ordered W0.5Mo0.5Si2 in #70, substitutional vanadium on the molybdenum site, 1 in 4 / PBEsol / density of electronic states g(E) within roughly 0.4 eV on either side of the Fermi level 0.184 states/eV per atom
NbSiC2 in #115, P_C defect, 1 in 16 / optB88-vdW / density of electronic states g(E) within roughly 0.4 eV on either side of the Fermi level 0.484 states/eV per atom